Computed values

| compound | space group | case | functional | result |
|---|---|---|---|---|
| orthorhombic Ta-W-Ti compound TaW<sub>5</sub>Ti | Fmm2, #42 | - | GAM | mean atomic volume 16.2 Å³ per atom |
| rhombohedral Cu<sub>2</sub>STe | R3m, #160 | - | SevenNet-l3i5 (machine-learned potential) | elastic stiffness constant C<sub>44</sub> 11.89 GPa; ν (Hill average) 0.419; longitudinal wave velocity of the polycrystalline aggregate 3.853 km/s; shear sound speed (polycrystalline) 1.440 km/s; Debye temperature Θ<sub>D</sub> from the average sound velocity 175.9 K |
| orthorhombic nickel indium tin antimonide Ni<sub>4</sub>InSn<sub>2</sub>Sb | Pmm2, #25 | - | PBEsol | Debye temperature Θ<sub>D</sub> from the average sound velocity 299.3 K |
| tetragonal XeF<sub>2</sub> | I4/mmm, #139 | +1.5% uniaxial strain along [001] | rVV10 | reciprocal of the direction-averaged inverse hole effective mass 1.415 mₑ; strain energy E<sub>s</sub> 0.678 meV atom⁻¹; uniaxial stress σ (positive in tension) 0.699 GPa |
| orthorhombic Ti-Ta-Re compound TiTaRe<sub>3</sub> | Fmm2, #42 | - | r2SCAN+rVV10 | density of electronic states g(E) within roughly 0.2 eV on either side of the Fermi level 0.553 states/eV per atom |
| ilmenite LiNbO<sub>3</sub> | - | +0.75% uniaxial strain along [1-100] | HSE06 | mean strain normal to the load axis -0.211 % |
| orthorhombic indium aluminum phosphide InAl<sub>5</sub>P<sub>6</sub> | C222, #21 | -2.25% biaxial strain in the (001) plane | GFN1-xTB (tight binding) | mean atomic volume 21.8 Å³ per atom |
| tetragonal lutetium cobalt arsenide LuCo<sub>2</sub>As<sub>2</sub> | I4/mmm, #139 | - | r2SCAN | density of electronic states g(E) within roughly 0.2 eV on either side of the Fermi level 0.302 states/eV per atom; degree of spin polarisation around E<sub>F</sub> 5.10 %; largest single-site spin moment (m<sub>max</sub>) 0.916 μ_B; orbital magnetic moment of the most magnetic element 0.036 μ_B |